Computed values

| Compound | Case | Method | Remark | Result |
|---|---|---|---|---|
| the reaction CH2N* → HCN* + H* on Si-terminated tetragonal WSi2(112) | - | optB88-vdW//rev-vdW-DF2 | not checked against measurements; the surface itself rearranges | ΔE of reaction with adsorbates at infinite separation 0.23 eV |
| the reaction CH3NC(CH3)NCH* → CH3CNCH3* + HCN* on Ru(10-11) | - | RPBE//rev-vdW-DF2 | not checked against measurements | ΔE of reaction with adsorbates at infinite separation -0.24 eV |
| bond scission in adsorbed NHNH to give 2 NH* on Mo(321) | - | RPBE//rev-vdW-DF2 | not checked against measurements | ΔE of reaction with adsorbates at infinite separation -2.37 eV |
| Re(0001) with 1.0 F per nm² on its terrace | etch step *ReF5 + *F → ReF6(g) (the Re is an adatom, and takes F from the terrace), 1.05 nm² cell | r2SCAN+rVV10 | not checked against measurements | reaction energy with the adsorbed products as the final state 1.11 eV |